First-principles data

crystal & case & functional & remark & result \\
\hline
(101) face of alpha-cristobalite SiO2 carrying 4.9 hydroxyls per square nanometre as single silanols & C atom (in C9H22N3, which has no bond to the surface; bonded to 3 H and C; one of 4 alike) of reacted N,N'-diisopropyl-N'',N''-dimethylguanidine (turned into C9H22N3 (with H from the slab, with no bond to the surface)), coverage 0.61 per nm² & PBEsol ΔSCF on r²SCAN+rVV10 geometries & not checked against measurements; other products may be lower & core-level C 1s binding-energy shift (relative to C bonded to 3 H and C in gaseous Hguan, 1.52 Å from its heavy neighbour) 0.89 eV \\
bare Ru(0001) & C atom (in C3H9Si; bonded to 3 H and Si, and to Ru of the surface; one of 2 alike) of reacted SiMe3Cl (split into C3H9Si (on Ru) and Cl (on Ru)), coverage 0.99 per nm² & PBEsol ΔSCF on r²SCAN+rVV10 geometries & not checked against measurements; other products may be lower & chemical shift of the carbon 1s binding energy relative to C with 3 H and one Si as neighbours in chlorotrimethylsilane vapour, with the surface's pre-adsorption work function added -1.38 eV \\
hydroxylated α-Al2O3(0001), with 15.3 bridging OH per nm² & C atom (in C13H17HfO; bonded to 3 C) of the adsorbed product of the step O-H* + Hf(MeCp)2Me(OMe) → O-Hf(MeCp)2(OMe)* + CH4, coverage 0.73 per nm² & PBEsol ΔSCF on r²SCAN+rVV10 geometries & not checked against measurements; the product may have lower forms & core-level C 1s binding-energy shift (relative to C bonded to 3 C and Hf in gaseous Hf(MeCp)2Me(OMe)) -2.69 eV \\
bare monoclinic HfO2(-111) & C atom (in C5HF6O2; bonded to 3 F and C; C-F 1.34 to 1.35 Å, C-C 1.55 Å) of reacted hexafluoroacetylacetone (enol) (split into C5HF6O2 (on Hf) and H (on O)), coverage 0.76 per nm² & PBEsol ΔSCF on r²SCAN+rVV10 geometries & not checked against measurements; other products may be lower & ΔEB(C 1s) relative to the free Hhfac molecule's C bonded to 3 F and C (non-H neighbours at 1.32, 1.34, 1.35 and 1.54 Å) -1.04 eV \\
0.5 ML O(3-fold hollow)/Mo(110)-(2×1) & C atom (in C6H6, which has no bond to the surface; bonded to H and 2 C; one of 6 alike) of reacted Mo(C6H6)2 (split into C6H6Mo (on Mo and O) and C6H6 (with no bond to the surface)), coverage 0.89 per nm² & r²SCAN ΔSCF on r²SCAN+rVV10 geometries & not checked against measurements; other products may be lower; a charge-transfer final state, so the main line may lie higher & core-level C 1s binding-energy shift (relative to C bonded to H, 2 C and Mo in gaseous Mo(C6H6)2, after adding the adsorbate-free surface's work function) -0.40 eV; final-state (screening) part of the C 1s shift (relative to C bonded to H, 2 C and Mo in gaseous Mo(C6H6)2, after adding the adsorbate-free surface's work function) -1.35 eV \\